tetragonal InLa4Te2S in I4/mmm was studied in HSE (remark: doubtful: it includes the strain energy of another functional's geometry), where its formation energy per atom equals -1.60 eV per atom.
monoclinic TiPbAs2O8 in C2/m was studied in GGA-PBEsol, where its formation energy per atom equals -1.70 eV per atom.